Calculated properties

F6K2NaSc, film with its surfaces parallel to the (100) planes, ca. 12 Å thick | HISS | calculated band gap 7.89 eV
AgPt (R-3m) | r2SCAN+rVV10 | calculated band gap 0.00 eV